DFT results

With DFT (r2SCAN), we obtain for an O atom (bonded to 4 In; 3.22 Å from the defect) at an O vacancy (charge 0; the missing O was bonded to 1 In and 3 Zn; nearest metals In at 1.2 Å, Zn at 2.0 Å, Zn at 2.4 Å, Zn at 2.8 Å and Zn at 3.3 Å) in amorphous 3:1:1 indium-gallium-zinc oxide (remark: not checked against measurements; a learned potential made the glass; with the core hole its sign may differ) an initial-state O 1s core-level binding energy shift relative to the O average in the defect-free film of 0.18 eV and a ΔE<sub>B</sub>(O 1s, initial state) with respect to the same site in the defect-free cell of 0.02 eV.
With DFT (r2SCAN), we obtain for an O atom (bonded to 3 In and 1 Ga; 3.72 Å from the defect) at interstitial H (charge -1; as a hydroxyl; nearest metals In at 2.4 Å, Zn at 2.5 Å, Ga at 2.6 Å, Zn at 2.9 Å and In at 3.0 Å) in am-InGaZnO<sub>4</sub> (remark: not checked against measurements; a learned potential made the glass; the structure isn't a minimum in HSE06; it may ionize in a larger cell; metals trap two of the electrons, and in HSE06 such forms are almost never as stable as charge +1; without the cell's charged background, about 0.2 eV higher per unit of positive charge; with the core hole its sign may differ) an initial-state O 1s core-level binding energy shift relative to the O average in the defect-free film of 0.15 eV and a ΔE<sub>B</sub>(O 1s, initial state) with respect to the same site in the defect-free cell of 0.10 eV.
Calculations on an O atom (bonded to 1 In and 3 Zn; 3.74 Å from the defect) at an O vacancy holding two H (charge +2; as one H on metal and a hydroxyl; the missing O was bonded to 2 In and 1 Ga; nearest metals In at 2.1 Å, In at 2.4 Å, Ga at 2.4 Å, Ga at 3.2 Å and Zn at 3.5 Å) in amorphous In-Ga-Zn oxide (In:Ga:Zn = 3:1:2) with DFT (r2SCAN) (remark: not checked against measurements; a learned potential made the glass; without the cell's charged background, about 0.2 eV higher per unit of positive charge; with the core hole its sign may differ) yield an initial-state O 1s core-level binding energy shift relative to the O average in the defect-free film of 0.17 eV and a ΔE<sub>B</sub>(O 1s, initial state) with respect to the same site in the defect-free cell of 0.19 eV.
Calculations on an O atom (bonded to 3 In; 2.92 Å from the defect) at an O vacancy holding one H (charge -1; as H on metal; the missing O was bonded to 3 In and 1 Zn; nearest metals In at 1.7 Å, Zn at 2.1 Å, In at 2.5 Å, In at 2.6 Å and In at 3.4 Å) in amorphous 5:1:3 indium-gallium-zinc oxide with DFT (r2SCAN) (remark: not checked against measurements; a learned potential made the glass; it may ionize in a larger cell; metals trap two of the electrons, and in HSE06 such forms are almost never as stable as charge +1; without the cell's charged background, about 0.2 eV higher per unit of positive charge; with the core hole its sign may differ) yield an initial-state O 1s core-level binding energy shift relative to the O average in the defect-free film of -0.50 eV and a ΔE<sub>B</sub>(O 1s, initial state) with respect to the same site in the defect-free cell of -0.24 eV.
With DFT (r2SCAN), we obtain for an O atom (bonded to 2 Ga and 1 Zn; 3.08 Å from the defect) at an O vacancy (charge 0; the missing O was bonded to 2 Ga and 2 Zn; nearest metals Zn at 1.7 Å, Ga at 1.8 Å, Ga at 1.8 Å, Zn at 2.6 Å and Zn at 3.1 Å) in a-Ga-Zn-O (cation ratio Ga:Zn = 1:1) (remark: not checked against measurements; a learned potential made the glass; with the core hole its sign may differ) an initial-state O 1s core-level binding energy shift relative to the O average in the defect-free film of 0.10 eV and a ΔE<sub>B</sub>(O 1s, initial state) with respect to the same site in the defect-free cell of 0.05 eV.
With DFT (r2SCAN), we obtain for an O atom (bonded to 1 Ga and 2 Zn; 3.21 Å from the defect) at an O vacancy (charge +2; the missing O was bonded to 1 Ga and 2 Zn; nearest metals Zn at 2.5 Å, Zn at 2.5 Å, Ga at 2.9 Å, Ga at 3.1 Å and Ga at 3.4 Å) in a-Ga-Zn-O (cation ratio Ga:Zn = 1:2) (remark: not checked against measurements; a learned potential made the glass; includes a lasting rearrangement of the glass; without the cell's charged background, about 0.2 eV higher per unit of positive charge; with the core hole its sign may differ) an initial-state O 1s core-level binding energy shift relative to the O average in the defect-free film of -0.19 eV and a ΔE<sub>B</sub>(O 1s, initial state) with respect to the same site in the defect-free cell of 0.25 eV.
Calculations on an O atom (bonded to 1 In and 3 Zn; 2.87 Å from the defect) at an O vacancy (charge +2; the missing O was bonded to 4 In; nearest metals In at 2.2 Å, In at 2.5 Å, In at 2.6 Å, In at 2.6 Å and Zn at 2.9 Å) in amorphous In-Zn oxide (In:Zn = 1:3) with DFT (r2SCAN) (remark: not checked against measurements; a learned potential made the glass; without the cell's charged background, about 0.2 eV higher per unit of positive charge; with the core hole its sign may differ) yield an initial-state O 1s core-level binding energy shift relative to the O average in the defect-free film of 0.43 eV and a ΔE<sub>B</sub>(O 1s, initial state) with respect to the same site in the defect-free cell of 0.32 eV.
With DFT (r2SCAN), we obtain for an O atom (bonded to 2 In and 1 Ga; 3.09 Å from the defect) at an O vacancy holding one H (charge -1; as H on metal; the missing O was bonded to 3 In and 1 Ga; nearest metals In at 2.0 Å, Ga at 2.1 Å, In at 2.2 Å, In at 2.4 Å and Ga at 3.2 Å) in a-In-Ga-O (cation ratio In:Ga = 1:1) (remark: not checked against measurements; a learned potential made the glass; it may ionize in a larger cell; metals trap two of the electrons, and in HSE06 such forms are almost never as stable as charge +1; without the cell's charged background, about 0.2 eV higher per unit of positive charge; with the core hole its sign may differ) an initial-state O 1s core-level binding energy shift relative to the O average in the defect-free film of 0.53 eV and a ΔE<sub>B</sub>(O 1s, initial state) with respect to the same site in the defect-free cell of 0.15 eV.